Simulation summary

low-cristobalite SiO₂(101) carrying 4.9 single silanol (≡Si–OH) sites per nm², etch step (*O)SiF3 + HBr(g) → *OH + SiBrF3(g) (HBr breaking the last Si-O back bond; once the site has reacted with 2 HF), 1.63 nm² slab model; r2SCAN+rVV10 (remark: a proton is already shared or passed in the adsorbed state); change in zero-point energy upon adsorption, before reaction 0.07 eV
amorphous Si₃N₄ surface terminated with 4.3 NH₂ and 4.3 NH per nm², etch step (*N)2(*NH)Si(NH2) + HF(g) → (*N)2SiF(NH2)···*NH2 (HF adding across the Si-N back bond (to *NH), with a neighbouring group of the surface as the proton's relay), Si with initial-state bonds to N at 1.71, 1.71, 1.81 and 1.85 Å, in a 1.16 nm² cell; r2SCAN+rVV10 (remark: a proton is already shared or passed in the adsorbed state; one patch of a glass that a learned potential made; one site of one small amorphous model; the surface is metastable, as it has a lower form); change in zero-point energy upon adsorption, before reaction 0.12 eV
hydrogen-terminated Si(110) surface, reaction GeH3SiH3(g) + H* → GeH3* + SiH4(g) (exchange with a surface group; the molecule's Ge atom gives one of its own H atoms to the leaving group, and takes the surface's) at a surface Si atom, lateral cell size 1.25 nm²; r2SCAN+rVV10; ZPE contribution to the adsorption energy of the intact reactant 0.01 eV; ZPE contribution to ΔE_rxn (separated products relative to separated reactants) -0.02 eV